DFT results

r2SCAN+D3(BJ) gives BeBrCl [Ima2, orthorhombic] (-2% [001] uniaxial strain) a lattice constant a of 5.366 Å, a lattice constant b of 5.471 Å, a lattice constant c of 9.832 Å, a density of 2.862 g/cm³, a mean distance to the nearest neighbour of 2.080 Å and a shortest distance from Cl to its first shell of neighbours of 2.025 Å.

DFT-PBE predicts that GdYSb₂ [R3̄m, rhombohedral] has a lattice constant a of 4.411 Å, a lattice constant c of 21.61 Å, a density of 6.697 g/cm³ and a mean distance to the nearest neighbour of 3.115 Å.

DFT (LDA) gives Bi₂AuCuS₄ [Pm, monoclinic] (under biaxial strain of +1.5% in the (001) plane, other dimensions fixed) (remark: doubtful: the gap is so narrow that the bands may be crossed or inverted) a calculated band gap of 0.1 eV.

rev-vdW-DF2 predicts that a sheet of WMoO6 (+1% uniaxial strain along a shortest lattice vector) (remark: doubtful) has an ionization energy of 8.2 eV.

PBE+D3(BJ) gives Hg₂PI [R3m, rhombohedral] (-1.2% [112̄0] uniaxial strain) (remark: doubtful) a density of states within about 0.2 eV of the Fermi level of 0.051 states/eV per atom.

DFT-PBEsol predicts that Al4PAs2Sb [Amm2] has a volume of 24 Å³/atom.

AM05 gives Ba₂TiTaO₆ [P4/mmm, tetragonal] (lattice parameters set to Pb₂TiTaO₆ values) a density of states within about 0.2 eV of the Fermi level of 0.197 states/eV per atom.

DFT-PBEsol gives defect chalcopyrite HgGa2Te4 [I-4] a volume of 31 Å³/atom.

PET-OMat-S (machine-learned potential) predicts that NiCoCu2In2 [P-6m2] has a shear modulus (Hill average) of 14.34 GPa, a Young's modulus (Hill average) of 41.35 GPa, an elastic constant C11 of 155.4 GPa, an elastic constant C12 of 152.2 GPa, an elastic constant C13 of 47.82 GPa and an elastic constant C33 of 251.3 GPa.

DFT-PBE gives Nb₃V₃Fe₂ [R3m, rhombohedral] (lattice parameters set to Nb₃V₃Ru₂ values) a density of states within about 0.2 eV of the Fermi level of 0.894 states/eV per atom.

PBE+U gives double perovskite Ca₂MnReO₆ [P2₁/c, monoclinic] a net magnetic moment of 0.4 μB/atom.

PET-OMat-S (machine-learned potential) predicts that LaBiFe₂O₆ [R3, rhombohedral] (-0.8% isotropic strain within the (0001) plane) has an energy relative to the unstrained cell of 1.604 meV/atom and a mean in-plane stress, positive in tension of -2.538 GPa.